Relaxed structures from a DFT study of the reaction N2H4(g) → N2H3* + H* (dissociative adsorption; N2H3 goes to the In atom and H to the N atom) at two bonded surface atoms (bare In and bare N) on clean InN(10-10)

They can include metastable forms and reference structures, such as a clean host or a free molecule. Learned potentials proposed many of the starting structures, and made any amorphous part.

A slab (H20In48N50), relaxed in r2SCAN+rVV10 with the first 48 atoms held:
118
Lattice="14.1508 0 0 0 11.4112 0 0 0 25" pbc="T T F"
H 0 5.147 6
H 3.538 5.147 6
H 7.075 5.147 6
H 10.613 5.147 6
H 0 10.852 6
H 3.538 10.852 6
H 7.075 10.852 6
H 10.613 10.852 6
H 0 2.487 6.701
H 3.538 2.487 6.701
H 7.075 2.487 6.701
H 10.613 2.487 6.701
H 0 8.193 6.701
H 3.538 8.193 6.701
H 7.075 8.193 6.701
H 10.613 8.193 6.701
In 0 0 7.658
In 3.538 0 7.658
In 7.075 0 7.658
In 10.613 0 7.658
N 0 2.165 7.658
N 3.538 2.165 7.658
N 7.075 2.165 7.658
N 10.613 2.165 7.658
In 0 5.706 7.658
In 3.538 5.706 7.658
In 7.075 5.706 7.658
In 10.613 5.706 7.658
N 0 7.87 7.658
N 3.538 7.87 7.658
N 7.075 7.87 7.658
N 10.613 7.87 7.658
In 1.769 2.853 8.68
In 5.307 2.853 8.68
In 8.844 2.853 8.68
In 12.382 2.853 8.68
N 1.769 5.018 8.68
N 5.307 5.018 8.68
N 8.844 5.018 8.68
N 12.382 5.018 8.68
In 1.769 8.558 8.68
In 5.307 8.558 8.68
In 8.844 8.558 8.68
In 12.382 8.558 8.68
N 1.769 10.723 8.68
N 5.307 10.723 8.68
N 8.844 10.723 8.68
N 12.382 10.723 8.68
N 1.762 2.132 10.691
N 5.313 2.133 10.691
N 8.83 2.135 10.715
N 12.396 2.135 10.715
In 8.841 5.649 10.742
In 12.385 5.649 10.742
In 1.759 5.653 10.734
In 5.317 5.653 10.734
N 1.756 7.831 10.698
N 5.319 7.831 10.698
N 8.842 7.835 10.706
N 12.384 7.835 10.706
In 1.756 11.372 10.721
In 5.319 11.372 10.721
In 8.84 11.367 10.743
In 12.386 11.367 10.744
In 0.022 2.844 11.735
In 7.054 2.844 11.735
In 10.613 2.839 11.7
In 3.538 2.883 11.664
In 0 8.548 11.703
In 3.538 8.503 11.68
In 7.075 8.548 11.703
In 10.613 8.554 11.693
N 3.538 10.654 11.692
N 0.001 4.999 11.779
N 3.538 5.036 11.758
N 7.075 4.999 11.779
N 10.613 4.995 11.767
N 0.009 10.706 11.79
N 7.066 10.706 11.789
N 10.613 10.709 11.777
N 3.538 2.113 13.642
In 3.538 11.384 13.714
N 0.035 2.127 13.827
N 7.041 2.127 13.827
N 10.613 2.12 13.794
N 0.024 7.822 13.796
N 3.538 7.83 13.786
N 7.051 7.822 13.796
N 10.613 7.822 13.777
In 0.043 5.645 13.903
In 3.538 5.649 13.893
In 7.033 5.645 13.903
In 10.613 5.663 13.88
In 0.006 11.389 13.899
In 7.069 11.389 13.899
In 10.613 11.374 13.898
In 8.83 3.009 14.545
In 12.396 3.009 14.543
In 1.781 8.734 14.55
In 5.295 8.734 14.549
In 8.838 8.695 14.538
In 12.388 8.695 14.538
In 1.85 2.929 14.678
In 5.226 2.929 14.677
N 8.836 5.032 14.819
N 12.39 5.032 14.819
N 8.835 10.716 14.837
N 12.391 10.716 14.837
N 1.789 4.986 14.856
N 5.286 4.986 14.856
N 1.824 10.772 14.857
N 5.252 10.772 14.857
H 2.464 0.638 16.128
H 4.618 0.637 16.126
N 2.806 1.578 16.459
N 4.277 1.578 16.457
H 2.486 1.709 17.413
H 4.6 1.71 17.41

A slab (H20In48N50), relaxed in r2SCAN+rVV10 with the first 48 atoms held:
118
Lattice="14.1508 0 0 0 11.4112 0 0 0 25" pbc="T T F"
H 0 5.147 6
H 3.538 5.147 6
H 7.075 5.147 6
H 10.613 5.147 6
H 0 10.852 6
H 3.538 10.852 6
H 7.075 10.852 6
H 10.613 10.852 6
H 0 2.487 6.701
H 3.538 2.487 6.701
H 7.075 2.487 6.701
H 10.613 2.487 6.701
H 0 8.193 6.701
H 3.538 8.193 6.701
H 7.075 8.193 6.701
H 10.613 8.193 6.701
In 0 0 7.658
In 3.538 0 7.658
In 7.075 0 7.658
In 10.613 0 7.658
N 0 2.165 7.658
N 3.538 2.165 7.658
N 7.075 2.165 7.658
N 10.613 2.165 7.658
In 0 5.706 7.658
In 3.538 5.706 7.658
In 7.075 5.706 7.658
In 10.613 5.706 7.658
N 0 7.87 7.658
N 3.538 7.87 7.658
N 7.075 7.87 7.658
N 10.613 7.87 7.658
In 1.769 2.853 8.68
In 5.307 2.853 8.68
In 8.844 2.853 8.68
In 12.382 2.853 8.68
N 1.769 5.018 8.68
N 5.307 5.018 8.68
N 8.844 5.018 8.68
N 12.382 5.018 8.68
In 1.769 8.558 8.68
In 5.307 8.558 8.68
In 8.844 8.558 8.68
In 12.382 8.558 8.68
N 1.769 10.723 8.68
N 5.307 10.723 8.68
N 8.844 10.723 8.68
N 12.382 10.723 8.68
N 1.766 2.128 10.7
N 5.311 2.128 10.701
N 8.842 2.132 10.706
N 12.38 2.127 10.703
In 1.765 5.661 10.727
In 5.309 5.665 10.73
In 8.842 5.655 10.741
In 12.382 5.662 10.736
N 1.767 7.836 10.699
N 5.299 7.842 10.704
N 8.846 7.834 10.702
N 12.396 7.841 10.708
In 1.766 11.359 10.735
In 5.308 11.358 10.737
In 8.844 11.361 10.738
In 12.385 11.356 10.739
In -0.001 2.834 11.697
In 3.538 2.824 11.692
In 7.073 2.847 11.699
In 10.614 2.848 11.695
N 3.535 4.979 11.741
In 10.618 8.547 11.694
In 0.018 8.555 11.727
In 3.522 8.567 11.706
In 7.074 8.551 11.692
N 0.004 4.989 11.763
N 7.068 5.002 11.778
N 10.615 5.002 11.772
N 0.002 10.709 11.771
N 3.537 10.72 11.766
N 7.076 10.706 11.77
N 10.613 10.702 11.766
N 0.009 2.11 13.786
N 3.536 2.118 13.787
N 7.061 2.125 13.788
N 10.613 2.118 13.779
In 3.544 5.682 13.808
N 0.019 7.829 13.794
N 3.529 7.83 13.751
N 7.083 7.822 13.776
N 10.612 7.822 13.781
In 7.068 5.671 13.897
In 10.612 5.667 13.891
In 14.138 5.678 13.853
In 0.032 11.349 13.895
In 3.513 11.357 13.892
In 7.065 11.376 13.887
In 10.619 11.373 13.88
In 1.77 3.002 14.548
In 8.842 2.997 14.545
In 12.386 2.995 14.542
In 5.298 8.699 14.514
In 8.846 8.718 14.539
In 12.391 8.706 14.532
In 5.297 3.02 14.553
In 1.786 8.637 14.75
N 1.778 5.035 14.829
N 8.839 5.016 14.83
N 12.39 5.017 14.829
N 5.298 10.717 14.822
N 8.843 10.738 14.821
N 12.389 10.727 14.818
N 5.276 5.048 14.853
N 1.776 10.702 14.859
H 1.839 6.292 16.075
N 2.016 7.228 16.546
H 3.867 6.448 16.667
H 3.772 8.019 17.143
N 3.309 7.115 17.203
H 1.33 7.326 17.289

A slab (H20In48N50), relaxed in r2SCAN+rVV10 with the first 48 atoms held:
118
Lattice="14.1508 0 0 0 11.4112 0 0 0 25" pbc="T T F"
H 0 5.147 6
H 3.538 5.147 6
H 7.075 5.147 6
H 10.613 5.147 6
H 0 10.852 6
H 3.538 10.852 6
H 7.075 10.852 6
H 10.613 10.852 6
H 0 2.487 6.701
H 3.538 2.487 6.701
H 7.075 2.487 6.701
H 10.613 2.487 6.701
H 0 8.193 6.701
H 3.538 8.193 6.701
H 7.075 8.193 6.701
H 10.613 8.193 6.701
In 0 0 7.658
In 3.538 0 7.658
In 7.075 0 7.658
In 10.613 0 7.658
N 0 2.165 7.658
N 3.538 2.165 7.658
N 7.075 2.165 7.658
N 10.613 2.165 7.658
In 0 5.706 7.658
In 3.538 5.706 7.658
In 7.075 5.706 7.658
In 10.613 5.706 7.658
N 0 7.87 7.658
N 3.538 7.87 7.658
N 7.075 7.87 7.658
N 10.613 7.87 7.658
In 1.769 2.853 8.68
In 5.307 2.853 8.68
In 8.844 2.853 8.68
In 12.382 2.853 8.68
N 1.769 5.018 8.68
N 5.307 5.018 8.68
N 8.844 5.018 8.68
N 12.382 5.018 8.68
In 1.769 8.558 8.68
In 5.307 8.558 8.68
In 8.844 8.558 8.68
In 12.382 8.558 8.68
N 1.769 10.723 8.68
N 5.307 10.723 8.68
N 8.844 10.723 8.68
N 12.382 10.723 8.68
N 1.779 2.136 10.707
N 5.306 2.129 10.702
N 8.835 2.134 10.706
N 12.382 2.128 10.701
In 1.77 5.652 10.738
In 5.307 5.653 10.736
In 8.843 5.652 10.738
In 12.382 5.656 10.737
N 1.765 7.833 10.701
N 5.308 7.834 10.701
N 8.846 7.833 10.702
N 12.382 7.837 10.705
In 1.767 11.369 10.733
In 5.309 11.365 10.73
In 8.843 11.367 10.736
In 12.382 11.361 10.74
In 0.002 2.846 11.691
In 7.061 2.848 11.718
In 10.61 2.845 11.69
In 3.553 2.851 11.717
In 3.536 8.54 11.69
In 7.077 8.543 11.693
In 0.001 8.553 11.696
In 10.612 8.553 11.695
N -0.001 5 11.769
N 3.538 5.004 11.766
N 7.075 5.002 11.767
N 10.614 4.999 11.768
N 0.004 10.707 11.773
N 3.54 10.695 11.753
N 7.072 10.698 11.766
N 10.61 10.706 11.772
N 3.548 2.121 13.785
N 7.062 2.122 13.786
N 10.617 2.117 13.774
N 14.146 2.117 13.775
N 0.005 7.828 13.782
N 3.535 7.821 13.777
N 7.077 7.818 13.778
N 10.61 7.827 13.781
In 3.533 11.38 13.838
In 0.005 5.672 13.884
In 3.562 5.654 13.887
In 7.05 5.651 13.887
In 10.607 5.671 13.882
In 0.003 11.376 13.89
In 7.076 11.381 13.864
In 10.61 11.375 13.889
In 1.771 3.003 14.522
In 8.84 3.003 14.52
In 12.381 3.011 14.537
In 1.773 8.716 14.545
In 5.307 8.696 14.534
In 8.84 8.711 14.544
In 12.382 8.707 14.544
In 5.301 2.95 14.716
N 1.776 5.021 14.819
N 8.838 5.02 14.82
N 12.382 5.031 14.823
N 1.785 10.74 14.839
N 5.3 10.723 14.833
N 8.834 10.734 14.838
N 12.382 10.727 14.829
N 5.305 5.015 14.852
H 4.649 0.135 16.486
N 5.361 1.948 16.796
H 3.501 1.214 16.886
H 6.279 1.518 16.89
N 4.423 0.885 17.167
H 5.317 2.649 17.532
